Calculated properties

1. Sc$_3$Fe$_2$Si$_3$ (Cmcm), Cr at infinite dilution: DFT-r2SCAN (remark: it replaces Fe) heat of solution at saturation 0.32 eV, change of volume 5.5 Å³ per solute atom, solute moment 2.6 μB
2. divanadium phosphide (Pnma): DFT-r2SCAN energy of formation -0.9 eV/atom
3. barium zinc oxide (P3$_1$21), $\mathrm{Ba_{Zn}}$ center: r2SCAN with HSE06 band edges transition level above valence band (+1/0) 0.93 eV, transition level below conduction band (+1/0) 3.01 eV
4. Fe$_2$Cl$_3$F (C2/m): r2SCAN+U+rVV10 nearest neighbours (Fe–F) 2.06 Å, nearest neighbours (Fe–Cl) 2.44 Å
5. LiSr2(CN2)Br3 (Fd-3m), interstitial Br, in the growth that favours it most: r2SCAN with HSE06 band edges formation energy with Fermi level in mid gap 2.89 eV
6. fluorite calcium difluoride, $\mathrm{V_{Ca}}$ center: r2SCAN with HSE06 band edges emission width at 300 K (electron capture at charge -1) 1.04 eV
7. wurtzite AlAs (P63mc), Be on Al's site: DFT-HSE06 transition level above valence band (0/-1) 0.09 eV, transition level below conduction band (0/-1) 2.30 eV
8. Y$_2$Cu$_2$O$_5$ (Pna2$_1$), (100) face, a half layer of O termination above Cu, Y, a half layer of O and O, from the bulk band edges: DFT-r2SCAN ionization energy 5.7 eV
9. rocksalt lead monoselenide (Fm$\bar{3}$m), (111) face, a half layer of Pb termination above Se, from the bulk band edges: DFT-HSE06 ionization energy 4.1 eV
10. Ga$_4$SnSb$_2$Se (I$\bar{4}$2m), $\mathrm{V_{Sn}}$ center: DD-RSH-CAM (remark: further charges may be stable) transition level above valence band (-1/-2) 0.46 eV, transition level below conduction band (-1/-2) 0.28 eV
11. LaMg2AuGa (I4mm), (101) surface, ending in Mg over Ga: DFT-r2SCAN work function 3.5 eV
12. ordered CdSe$_{0.25}$S$_{0.75}$ (Pmn2$_1$), $\mathrm{Li_{Cd}}$ center, Wyck. 2a, frac. coords. 0 0.16 0: r2SCAN+rVV10 with HSE06 band edges (remark: further charges may be stable) zero phonon line (electron capture at charge 0) 1.72 eV, relaxation energy (electron capture at charge 0) 0.63 eV, mean phonon energy (electron capture at charge 0) 19 meV, lower bound on the Huang Rhys factor (electron capture at charge 0) 33.3, classical barrier to nonradiative capture (electron capture at charge 0) 0.48 eV, emission peak if radiative (electron capture at charge 0) 1.09 eV
13. Sr(OH)2 (Pnma), Na on Sr's site: DFT-HSE06 (remark: further charges may be stable) transition level above valence band (0/-1) 0.79 eV, transition level below conduction band (0/-1) 5.13 eV
14. IrSbS (Pca21), (010) surface, ending in S over Ir, from the bulk band edges: DFT-HSE06 ionization energy 6.1 eV
15. silver gallium ditelluride (I$\bar{4}$2d), $\mathrm{V_{Te}}$ center: r2SCAN+rVV10 with HSE06 band edges unpaired electrons (charge +2) 0.00, unpaired electrons (charge 0) 0.00, unpaired electrons (charge -1) 1, unpaired electrons (charge -2) 0.00
16. TeF4 (P212121), (100) surface, ending in F over F and TeF: r2SCAN+rVV10 empty surface states below conduction bottom 0.43 eV, tensile surface stress averaged over directions 0.1 N/m
17. rocksalt barium monoselenide, barium interstitial migration, ion charge: 2, path: the easiest: r2SCAN+rVV10 on a learned potential's paths migration barrier 0.94 eV
18. Rb$_2$PbO$_3$ (Pnma), $\mathrm{F_{O}}$ center, Wyckoff position 4c at (0.34, 0.25, 0.39), growth conditions giving the defect its lowest formation energy: r2SCAN with HSE06 band edges (remark: further charges may be stable) formation energy with Fermi level at valence band top (charge +1) -0.85 eV, formation energy with Fermi level at valence band top (charge -1) 3.57 eV
19. 4H-carborundum, ($\mathrm{Sc_{Si}}$ + $\mathrm{F_{i}}$) complex: DFT-HSE06 transition level above valence band (+1/0) 0.43 eV, transition level below conduction band (+1/0) 2.71 eV, transition level above valence band (0/-2) 1.60 eV, transition level below conduction band (0/-2) 1.54 eV
20. MgNbRu$_2$ (P4/mmm), (001) face, Ru termination above Nb: DFT-r2SCAN work function 3.8 eV
21. ZnGa$_2$VO$_6$ (C2/c), (110) face, O termination above O and V: r2SCAN+U filled surface states above valence top 0.54 eV, tensile surface stress averaged over directions 2.5 N/m
22. thallium cyanamide (P$\bar{1}$): DFT-HSE06 calculated layer band gap 2.75 eV
23. Ba5SrO6 (C2/m), O vacancy, site 8j at 0.24 0.34 0.74: r2SCAN with HSE06 band edges (remark: further charges may be stable) zero phonon line (hole capture at charge +1) 2.49 eV, relaxation energy (hole capture at charge +1) 0.70 eV, mean phonon energy (hole capture at charge +1) 39 meV, lower bound on the Huang Rhys factor (hole capture at charge +1) 18.0, classical barrier to nonradiative capture (hole capture at charge +1) 1.14 eV, emission peak if radiative (hole capture at charge +1) 1.79 eV
24. anti-bixbyite trimagnesium dinitride, $\mathrm{C_{N}}$ center, Wyckoff position 8a at (0, 0, 0), chemical potentials most favourable to the defect: r2SCAN with HSE06 band edges formation energy with Fermi level in mid gap 1.88 eV
25. Sc$_6$Zr$_2$O (C2/m), (100) face, Zr termination above Sc: DFT-r2SCAN outer atoms move out from slab middle (Zr) -0.19 Å
26. ordered Ba$_{1.5}$Ca$_{0.5}$Sn (Ibam), (010) face, Ba termination above Sn: DFT-r2SCAN tensile surface stress averaged over directions 0.6 N/m
27. 2H-molybdenum sulfoselenide (P6$_3$mc), $\mathrm{Re_{Mo}}$ center: r2SCAN+rVV10 with HSE06 band edges emission width at 300 K (hole capture at charge 0) 0.23 eV
28. La6P2Te3S (C2/m), (001) surface, ending in La over Te, La, P, La, Te, La and P and, on the other side, ending in S over La: r2SCAN+rVV10 mean surface energy 1.10 J/m², mean tensile surface stress averaged over directions 0.4 N/m
29. nowackiite (Cu$_6$Zn$_3$As$_4$S$_{12}$), $\mathrm{As_{Zn}}$ center, optimal growth conditions for forming the defect: r2SCAN with HSE06 band edges (remark: further charges may be stable) formation energy with Fermi level in mid gap 1.48 eV
30. Ca3Mg2Cu2As4 (P-3m1), (10-11) surface, ending in As over Ca, from the bulk band edges: DFT-HSE06 ionization energy 3.9 eV
31. Gd$_5$Ru$_2$O$_{12}$ (C2/m), $\mathrm{V_{Ru}}^{0}$ center, under ruthenium-rich conditions: DFT-r2SCAN unrelaxed formation energy 9.10 eV, change of net moment 2.2 μB
32. Mg2SnS4 (Pnma), S vacancy, site 8d at 0.17 0.5 0.24: DFT-HSE06 (remark: further charges may be stable) transition level above valence band (+2/0) 1.13 eV, transition level below conduction band (+2/0) 2.11 eV